[r²SCAN] DyPtAu(001) (I4mm): surface energy = 1.3 J/m²
[r²SCAN] LaMnNi₂ (P6₃/mmc): volume = 18 Å³ per atom
[r²SCAN] TiMoN3 (C2/m): net magnetic moment = 0.0 μB per atom
[r2SCAN+U] AgO (P21/c): theoretical band gap = 0.2 eV [expt.: band gap = 0.7 eV (monoclinic)]
[r²SCAN] AlSeF7 (P1), no spin: density = 2.96 g/cm³, cohesive energy = 4.04 eV/atom
[r2SCAN+rVV10] Cs₁₂GaGe₄NbS₁₈ (Cm): formation energy = -1.2 eV per atom
[r²SCAN] Zr₃Os₃BeSi₂(101̄2) (P6̄2m): work function = 3.8 eV
[r2SCAN+rVV10] CuMgMnPtSe₄ (P4̄m2): volume = 23 Å³ per atom
[r²SCAN] SnTaO3 (C2): net magnetic moment = 0.0 μB per atom
[r2SCAN+U+rVV10] BaFe2O3(OH)2·9H2O (P-1): formation energy = -1.3 eV per atom
[G₀W₀@HSE06 with spin-orbit coupling] SrSn2 (P-3m1), start: HSE06: margin of the class by G0W0 = 0.72 eV, inversion energy by G0W0 (negative if inverted) = -1.03 eV, lasting inversion energy by G0W0 = -0.72 eV
[r2SCAN+U] Y3NiO6 (P2/m): formation energy = -3.1 eV per atom